Ru2AgCu3 in Amm2, (010) surface, 3.8 Å film
functional: r2SCAN meta-GGA
specific surface energy: 1.84 J/m²

Fe5Mn2(010) surface in #2, d_slab = 10.6 Å
functional: HSE06 hybrid DFT
remark: doubtful: it includes the strain energy of another functional's geometry
specific surface energy: 1.74 J/m²

D022 niobium trialuminide(100) surface, d_slab = 3.8 Å
functional: rev-vdW-DF2
remark: doubtful: it includes the strain energy of another functional's geometry
specific surface energy: 2.19 J/m²

Hf3P(110) surface in #82, d_slab = 15.0 Å
functional: HSE06 hybrid DFT
remark: doubtful: it includes the strain energy of another functional's geometry
specific surface energy: 2.04 J/m²

WTaCN(11-20) surface in #187, d_slab = 5.8 Å
functional: PET-OMAD-S (machine-learned potential)
specific surface energy: 3.13 J/m²

CuY2Se(100) surface in #63, d_slab = 15.4 Å
functional: HSE06 hybrid DFT
remark: doubtful: it includes the strain energy of another functional's geometry
specific surface energy: 1.20 J/m²

Pb5S3Te2(010) surface in #166, d_slab = 8.7 Å
functional: MACE-MPA-0 (machine-learned potential)
specific surface energy: 0.18 J/m²

ZrAgAl in I4mm, (110) surface, 10.7 Å film
functional: r²SCAN+SOC
specific surface energy: 1.53 J/m²

Ca2Ta2O7 (calcium pyrotantalate) in #12, (110) surface plane, d_slab = 16.3 Å
functional: optB86b-vdW
remark: doubtful: it includes the strain energy of another functional's geometry
specific surface energy: 0.93 J/m²

Sn2Au3Mg8(010) surface in #65, d_slab = 13.7 Å
functional: HSE06 hybrid DFT
remark: doubtful: it includes the strain energy of another functional's geometry
specific surface energy: 0.84 J/m²

Nb4W3 in Cm, (010) surface, 6.4 Å film
functional: DFT (PBEsol)
specific surface energy: 3.47 J/m²

AlGa4AsSb4(010) surface in #8, d_slab = 8.5 Å
functional: DFT (PBEsol)
specific surface energy: 0.56 J/m²

B20 AlPt(001) surface, d_slab = 7.3 Å
functional: vdW-DF2
remark: doubtful: it includes the strain energy of another functional's geometry
specific surface energy: 1.00 J/m²

GaAl3N2P2 in Cm, (010) surface, 6.9 Å film
functional: PET-OMAD-S (machine-learned potential)
specific surface energy: 0.49 J/m²

Ag3Ni2PtO6(010) surface in #12, d_slab = 9.0 Å
functional: PET-OMat-S (machine-learned potential)
specific surface energy: 0.82 J/m²

ZnMgSe2(110) surface in #122, d_slab = 4.1 Å
functional: HSE06 hybrid DFT
specific surface energy: 0.34 J/m²

MoCrAs2(010) surface in #26, d_slab = 12.5 Å
functional: r²SCAN+rVV10
specific surface energy: 2.62 J/m²

AlY2(001) surface in #62, d_slab = 9.4 Å
functional: optB88-vdW
remark: doubtful: it includes the strain energy of another functional's geometry
specific surface energy: 1.41 J/m²

ZrNbW2N4 in P-6m2, (11-20) surface, 7.3 Å film
functional: r2SCAN meta-GGA
specific surface energy: 2.10 J/m²

YbNi4P2 in P42/mnm, (001) surface, 8.8 Å film
functional: r²SCAN-L
remark: doubtful: it includes the strain energy of another functional's geometry
specific surface energy: 1.74 J/m²

CrHf2N3(001) surface in #139, d_slab = 13.1 Å
functional: HSE06 hybrid DFT
remark: doubtful: it includes the strain energy of another functional's geometry
specific surface energy: 1.10 J/m²

Al3Ni2Ta(110) surface in #123, d_slab = 6.1 Å
functional: r2SCAN meta-GGA
specific surface energy: 2.03 J/m²

CoLa3(001) surface in #62, d_slab = 16.2 Å
functional: SevenNet-0 (machine-learned potential)
specific surface energy: 0.57 J/m²

AlGa4Sb5(100) surface in #119, d_slab = 8.7 Å
functional: PET-OMAD-S (machine-learned potential)
specific surface energy: 0.53 J/m²